DFT results

crystal	symmetry	system	theory	remark	result	lab value
TaGa3	I4/mmm	+2% biaxial strain in the (001) plane	PBEsol	-	unit-cell edge length a 3.868 angstrom; lattice parameter c 8.567 angstrom; ρ 10.11 g cm⁻³; average nearest-neighbor distance ⟨d_NN⟩ 2.735 angstrom; shortest Ga–X distance (X in the first shell) 2.735 angstrom; longest center-to-vertex distance in the Ga coordination polyhedron 2.886 angstrom	unstrained TaGa3 (D022, I4/mmm): a = 3.796, c = 8.704 Å
ZnSn7O8	I4mm	-	MACE-MPA-0+D3(BJ) (machine-learned potential)	-	formation enthalpy -1.46 eV atom⁻¹	-
Cu3Au-type Pt₃Pb	-	-	rVV10	-	electronic density of states near the Fermi level (within about 0.2 eV) 0.298 states/eV per atom	-
cubic Ag₂NiSn	Fm3̄m, no. 225	-	PBEsol	-	atomic volume 16.2 Å3/atom	-
hexagonal Ni₂AsSb	P6̄m2, no. 187	-	r2SCAN	-	electronic density of states near the Fermi level (within about 0.2 eV) 0.459 states/eV per atom; ⟨v_F⟩ 6.275 10⁵ m/s	-
diamond cubic Si	-	-	WC	-	Hill shear modulus 59.51 GPa; E_VRH 146.3 GPa; elastic modulus C11 150.5 GPa; elastic modulus C12 60.12 GPa; elastic modulus C44 71.57 GPa	shear modulus 63.7 GPa (300 K, sqrt(C44(C11-C12)/2) from single-crystal constants), Young's modulus 165 GPa (single crystal, whisker), C11 166 GPa (single crystal, 300 K), C12 64 GPa (cubic, single crystal, 298 K), C44 79.62 GPa (cubic, single crystal, 298 K)
tetragonal Li₆HgO₄	P4₂/nmc, no. 137	-	LDA (VWN)	-	hole eff. mass (directional harmonic avg.) 2.037 m_0	-
rhombohedral PbZn₃Se₂Te₂	R3m, no. 160	-	PET-MAD-S 1.6 (machine-learned potential)	-	formation enthalpy -0.45 eV atom⁻¹	-
trigonal Sc₃B₅N₈	P3m1, no. 156	-	PET-OMAD-S (machine-learned potential)	doubtful: it includes the strain energy of another functional's geometry	formation enthalpy -0.55 eV atom⁻¹	-
FeOCl-type ZrNBr	-	(001)-plane biaxial strain: +1.6%	MACE-MPA-0+D3(BJ) (machine-learned potential)	-	strain-induced change in total energy 5.507 meV/atom; average in-plane stress (σ_xx + σ_yy)/2 (tensile > 0) 2.583 GPa	-
HfZrS2Se2	Pm	+1.6% uniaxial strain along [010]	PBE+D3(BJ)	-	frequency of the lowest Γ-point optical mode (negative values denote imaginary frequencies) 64.76 cm-1	-
orthorhombic HfSn₂SiO₈	Pmmm, no. 47	(001)-plane biaxial strain: -2%	r2SCAN	-	effective mass of electrons 0.35 m_0	-